Simulation summary

Calculations on one impact of a neutral 15 eV Ar atom on bare GaN(10-10) (incident along the normal, on a line that passes 1.79 Å from N at the top and 1.80 Å from Ga 0.3 Å below the top, slab at 0 K, depths below the host's highest atom, negative above it) with r2SCAN molecular dynamics (remark: one trajectory, not a mean) yield an instantaneous projectile kinetic energy (t = 1.3 fs) of 15.04 eV, an instantaneous projectile kinetic energy (t = 8.9 fs) of 15.05 eV, an instantaneous projectile kinetic energy (t = 16.5 fs) of 14.66 eV, an instantaneous projectile kinetic energy (t = 24.2 fs) of 12.69 eV, an instantaneous projectile kinetic energy (t = 34.2 fs) of 6.01 eV and an instantaneous projectile kinetic energy (t = 38.1 fs) of 3.21 eV.
Calculations on one impact of a neutral 5 eV F atom on a-SiO<sub>2</sub> (free OH areal density 1.4 nm⁻²) (target at 0 K, bombarded at normal incidence, line of incidence 0.34 Å from O (0.6 Å below the surface) and 1.46 Å from Si (1.2 Å below), depth zero at the highest host atom, negative on the vacuum side) with r2SCAN molecular dynamics (remark: the total energy wasn't well conserved; one trajectory, not a mean; a learned potential made the glass) yield an instantaneous projectile kinetic energy (t = 87.7 fs) of 0.25 eV, an instantaneous projectile kinetic energy (t = 120.3 fs) of 0.31 eV, an instantaneous projectile kinetic energy (t = 160.6 fs) of 0.09 eV and an instantaneous projectile kinetic energy (t = 199.6 fs) of 0.42 eV.
Calculations on one impact of a neutral 25 eV He atom on adsorbate-free W(100) (normal incidence, impact parameters 1.81 and 1.89 Å to two top-layer W atoms, slab at 0 K, depth measured from the topmost host atom, positive inward) with r2SCAN molecular dynamics (remark: the total energy wasn't well conserved; one trajectory, not a mean) yield an instantaneous projectile kinetic energy (t = 12.2 fs) of 16.38 eV, an instantaneous projectile kinetic energy (t = 14.5 fs) of 16.43 eV, an instantaneous projectile kinetic energy (t = 24.6 fs) of 0.74 eV, an instantaneous projectile kinetic energy (t = 38.6 fs) of 13.85 eV, an instantaneous projectile kinetic energy (t = 75.2 fs) of 6.30 eV and an instantaneous projectile kinetic energy (t = 122.8 fs) of 1.81 eV.
With r2SCAN molecular dynamics, we obtain for one impact of a neutral 15 eV Ar atom on bare TiN(100) slab (along the surface normal, targeted 0.1 Å off the highest Ti atom, path 0.10 Å from Ti (0.2 Å deep) and 0.10 Å from N (2.2 Å deep), 0 K slab, depth zero at the host's highest atom, positive downward) (remark: one trajectory, not a mean) an instantaneous projectile kinetic energy (t = 1.3 fs) of 15.03 eV, an instantaneous projectile kinetic energy (t = 8.9 fs) of 15.00 eV, an instantaneous projectile kinetic energy (t = 16.6 fs) of 14.97 eV, an instantaneous projectile kinetic energy (t = 24.2 fs) of 14.30 eV, an instantaneous projectile kinetic energy (t = 32.7 fs) of 7.04 eV and an instantaneous projectile kinetic energy (t = 36.7 fs) of 1.48 eV.
With r2SCAN molecular dynamics, we obtain for one impact of a neutral 25 eV Xe atom on fluorinated (-111) facet of m-HfO<sub>2</sub> carrying 18.3 F per nm² (0° incidence (along the normal), aimed 0.1 Å from the top Hf atom, passing an F 1.8 Å above the top at 0.54 Å and an Hf at the top at 0.10 Å, slab temperature 0 K, depths from the uppermost host atom, positive into the slab) (remark: the total energy wasn't well conserved; one trajectory, not a mean) an instantaneous projectile kinetic energy (t = 1.3 fs) of 25.01 eV, an instantaneous projectile kinetic energy (t = 11.6 fs) of 24.93 eV, an instantaneous projectile kinetic energy (t = 22.3 fs) of 24.02 eV, an instantaneous projectile kinetic energy (t = 33.2 fs) of 19.59 eV, an instantaneous projectile kinetic energy (t = 47.1 fs) of 12.77 eV and an instantaneous projectile kinetic energy (t = 63.7 fs) of 8.76 eV.
Calculations on one impact of a neutral 25 eV Ar atom on F-exchanged β-Si<sub>3</sub>N<sub>4</sub>(0001) (6.0 NH<sub>2</sub> and 6.0 NH per nm², 4.0 NH<sub>2</sub>→F exchanges per nm²) (target at 0 K, bombarded at normal incidence, line of incidence 1.43 Å from F (0.2 Å below the surface) and 1.64 Å from H (0.8 Å below), depth zero at the highest host atom, negative on the vacuum side) with r2SCAN molecular dynamics (remark: one trajectory, not a mean) yield an instantaneous projectile kinetic energy (t = 41.9 fs) of 1.40 eV, an instantaneous projectile kinetic energy (t = 64.4 fs) of 1.48 eV, an instantaneous projectile kinetic energy (t = 120.1 fs) of 1.04 eV, an instantaneous projectile kinetic energy (t = 165.5 fs) of 1.93 eV, an instantaneous projectile kinetic energy (t = 202.3 fs) of 2.67 eV and an instantaneous projectile kinetic energy (t = 237 fs) of 2.71 eV.
Calculations on one impact of a neutral 15 eV Ar atom on monolayer WSe<sub>2</sub> (along the surface normal, projectile path 0.51 Å from Se at the top and 1.48 Å from W 1.7 Å down from the top, 0 K slab, depths from the highest atom of the host, negative above it) with r2SCAN molecular dynamics (remark: one trajectory, not a mean) yield an instantaneous projectile kinetic energy (t = 56.8 fs) of 3.73 eV, an instantaneous projectile kinetic energy (t = 71.9 fs) of 4.02 eV, an instantaneous projectile kinetic energy (t = 86.4 fs) of 4.35 eV, an instantaneous projectile kinetic energy (t = 100.4 fs) of 4.48 eV and an instantaneous projectile kinetic energy (t = 114.4 fs) of 4.51 eV.
With r2SCAN molecular dynamics, we obtain for one impact of a neutral 5 eV O atom on bare Ru(0001) (incident along the normal, on a line that passes 0.77 Å from Ru at the top and 1.30 Å from Ru 2.0 Å below the top, slab at 0 K, at the moment of the greatest force on the projectile) (remark: the total energy wasn't well conserved; one trajectory, not a mean) an E<sub>kin</sub>,proj of 2.34 eV.
Calculations on one impact of a neutral 35 eV Ar atom on rearranged amorphous Al<sub>2</sub>O<sub>3</sub> with F (0° incidence (along the normal), aimed 0.1 Å from the top Al atom, passing an F 1.3 Å above the top at 0.84 Å and an Al at the top at 0.10 Å, slab temperature 0 K, depths from the uppermost host atom, positive into the slab) with r2SCAN molecular dynamics (remark: one trajectory, not a mean; a learned potential made the glass) yield an instantaneous projectile kinetic energy (t = 31.2 fs) of 7.72 eV, an instantaneous projectile kinetic energy (t = 46.4 fs) of 2.36 eV, an instantaneous projectile kinetic energy (t = 66.8 fs) of 1.74 eV, an instantaneous projectile kinetic energy (t = 93.5 fs) of 1.21 eV, an instantaneous projectile kinetic energy (t = 118.8 fs) of 1.41 eV and an instantaneous projectile kinetic energy (t = 142.5 fs) of 1.40 eV.
With r2SCAN molecular dynamics, we obtain for one impact of a neutral 35 eV Ar atom on monolayer hexagonal BN (h-BN), freestanding (at normal incidence, trajectory 0.71 Å from an outermost B and 0.73 Å from an outermost N, 0 K substrate, depths referenced to the uppermost host atom, positive downward, negative above it) (remark: one trajectory, not a mean) an instantaneous projectile kinetic energy (t = 64.5 fs) of 0.32 eV, an instantaneous projectile kinetic energy (t = 105 fs) of 0.49 eV, an instantaneous projectile kinetic energy (t = 141.1 fs) of 0.64 eV, an instantaneous projectile kinetic energy (t = 176 fs) of 0.75 eV and an instantaneous projectile kinetic energy (t = 208 fs) of 0.78 eV.